Simulation summary

We ran optB88-vdW//rev-vdW-DF2 on decomposition of adsorbed Al(CH₃)₂Cl to adsorbed Al(CH₃)Cl and adsorbed CH₃ on Al/Sc-terminated Al₃Sc(111) (remark: the same calculation in rev-vdW-DF2 missed its lab check) and found that its forward barrier Ea,fwd, referenced to the adsorbed reactant is 0.50 eV and its transition-state energy relative to the gas-phase reactant is -0.98 eV. When an O atom (bonded to 1 In, 2 Ga and 1 Zn; 3.11 Å from the defect) at interstitial H (charge -1; as a hydroxyl; nearest metals Ga at 2.3 Å, Zn at 2.6 Å, Ga at 2.7 Å, Zn at 2.9 Å and Zn at 3.3 Å) in amorphous InGaZnO_x (In/Ga/Zn molar ratio 1/3/2) is calculated with LAK on r²SCAN geometries (remark: such values missed their lab check; a learned potential made the glass; metals trap two of the electrons, and in HSE06 such forms are almost never as stable as charge +1), the nuclear quadrupole coupling constant C_Q of ¹⁷O is 2.54 MHz. We ran DFT-r2SCAN on a Zn atom (bonded to 5 O; 3.93 Å from the defect) at interstitial H (charge -1; as a hydroxyl; nearest metals In at 2.3 Å, Ga at 2.5 Å, In at 2.5 Å, Ga at 2.8 Å and Zn at 3.0 Å) in a-InGaZnO₄ cooled at a rate of 3 × 10¹² K/s (remark: such values missed their lab check; a learned potential made the glass; metals trap two of the electrons, and in HSE06 such forms are almost never as stable as charge +1) and found that its ⁶⁷Zn quadrupole coupling constant (C_Q) is 23.7 MHz and its EFG asymmetry parameter η is 0.40. When detachment of CH₃C(CH)C(CH₂)CH₃ from the Ru adatom of Ru(CH₃C(CH)C(CH₂)CH₃)* on Ru(0001), with CH₃C(CH)C(CH₂)CH₃ remaining on the surface is calculated with rev-vdW-DF2, the d(Ru–C) at the transition state for the bond being cleaved is 2.23 Å, the magnitude of the TS imaginary frequency with the slab atoms held fixed is 109 cm⁻¹, the net atomic Bader charges summed over the adsorbate in the transition state is -0.61 e and the zero-point energy correction to the forward activation energy is -0.05 eV. We ran optB88-vdW//rev-vdW-DF2 on the reaction MoBr4* + SiCl3* → MoBr3* + SiBrCl3* on Mo/Si-terminated tetragonal MoSi2(110) (remark: this method puts whole depositions too far uphill) and found that its ΔrE for separately adsorbed species is 0.75 eV. We ran B3LYP-D4/C-PCM on the first intermediate in the cleavage of the Mo–O bond of the MoO₃ cluster model MoO₂(OH)-OMoO₂OH by HF₂⁻ in water (3 further explicit waters, etchant at 1 mol/L, a path on which the metal first binds the new group; at this point: with the bond whole and a new group other than water on the metal) and found that its Mo–O distance to the leaving group is 1.897 Å, its interatomic distance between Mo and F in the new bond is 1.940 Å and its angle θ between the newly formed bond and the bond to the leaving group (LG) is 154 °. We ran r²SCAN + transition-state theory with a kT/h prefactor on a Si dangling bond (backed by two Si and one O) near the interface of SiO2 on Si(001) (1.2 Å into the Si from interface 1, total charge -1, reaction: Si-H → bare Si + H in a nearby bond) (remark: one path at one site in one model; a carrier stays in the bands, so the reacting atoms have another charge; the same calculation in HSE06 missed its lab check) and found that its log10 of the forward rate constant (s⁻¹) from the ZPE-corrected barrier at 125 °C is -22.2, its log10 of the forward rate constant (s⁻¹) from the ZPE-corrected barrier at 400 °C is -7.7, its zero-point-corrected log10 of the reverse reaction rate in s⁻¹ at 125 °C is 6.8 and its zero-point-corrected log10 of the reverse reaction rate in s⁻¹ at 400 °C is 9.5. When the reaction [CH3S]* + MoCl5 → Cl* + [CH3S]MoCl4 at a full inhibitor layer of methanethiol (bound by MeSH → CH3S* + ½ H2; 6.2 per nm²) on bare TiN(100) (1.78 nm² cell) is calculated with optB88-vdW//r²SCAN+rVV10 (remark: not checked against measurements; other bonds change too), the energy of the separated products relative to the separated reactants is -0.30 eV. We ran r²SCAN+rVV10 on C₂H₄/Si(111):H, with each top-layer Si bonded to a single H (coverage 0.87 per nm², intact) (remark: at best metastable, as a reacted form is lower in r2SCAN+rVV10) and found that its Bader net charge on the adsorbed molecule or its fragments is 0.00 e and its vacuum-level change caused by the adsorbate is -0.02 eV. When an orthorhombic (Pca2_1) HfO₂(001) ferroelectric capacitor with Re(0001) electrodes at zero bias (8 cation planes thick, hcp Re strained to fit the film, abrupt single-domain model, polarization counted from cubic fluorite, at the interface that the polarization points toward) is calculated with r²SCAN+rVV10 (remark: not checked against measurements; the electrode is strained by up to 5.3%), the areal density of O(film)–Re(electrode) contacts is 7.6 per nm², the shortest distance from a film oxygen atom to an electrode rhenium atom is 2.17 Å, the average contact length d_avg from oxygen in the film to rhenium in the electrode is 2.18 Å, the areal density of Hf(film)–Re(electrode) contacts is 30.6 per nm², the shortest distance from a film hafnium atom to an electrode rhenium atom is 2.86 Å and the average contact length d_avg from hafnium in the film to rhenium in the electrode is 3.20 Å. We ran ωB97M-V//ωB97X-D3(BJ) on gaseous Mo(NtBu)Cl (name: (tert-butylimido)chloromolybdenum) (remark: not checked against measurements) and found that its vertical IE is 7.78 eV, its adiabatic ionization potential is 7.33 eV, its vertical electron affinity is 1.27 eV, its adiabatic electron affinity is 1.38 eV and its anion vertical detachment energy is 1.42 eV. When the transition state of the gas-phase reaction Al(CH3CH(CH3)O)(CH3)2 + SiH(OSiH3)3 → Al(Si(OSiH3)3)(CH3)2 + CH3CH(CH3)OH (singlet path, step 2 of 2; second reactant: a molecular model of a hydride; surface modeled: silica) is calculated with ωB97X-D3(BJ) (remark: another of the model's groups binds in the highest saddle, which may lie too low), the d(H–O) for the bond formed by the reaction is 0.99 Å and the Mayer bond order of the H–O bond formed in the reaction is 0.83. When AlCl₂F* dissociation to AlClF* + Cl* on the NiAl(110) surface exposing both Al and Ni is calculated with RPBE//rev-vdW-DF2 (remark: this method puts whole depositions too far uphill), the ΔrE for separately adsorbed species is 0.37 eV. When a C atom (in C12H33N4Zr; bonded to 2 H, N and C; C-N 1.45 Å, C-C 1.53 Å; one of 3 alike) of reacted Zr(NEtMe)4 (turned into C12H33N4Zr (with H from the slab, on O)) on α-quartz SiO2(0001) with 9.7 geminal silanols per nm² (coverage 0.70 per nm²) is calculated with r²SCAN+rVV10 (remark: other products may be lower), the minimum bond distance r_min(C–H) is 1.09 Å, the largest bond length d(C–H) is 1.10 Å and the height z (z = 0 at the top heavy atom of the adsorbate-free surface) is 5.5 Å. We ran r²SCAN-D4//ωB97X-D3(BJ) on e + MgHCl → Cl + MgH+ + 2e (dissociative ionization, gas phase) (remark: not checked against measurements) and found that its Eth (thermochemical, 0 K) is 11.91 eV. We ran B2GP-PLYP-D3(BJ)//ωB97X-D3(BJ) on the gas-phase dissociative ionization e⁻ + AlCl(NMe3) → Al(NMe3) + Cl⁺ + 2 e⁻ (remark: not checked against measurements) and found that its Eth (thermochemical, 0 K) is 18.03 eV.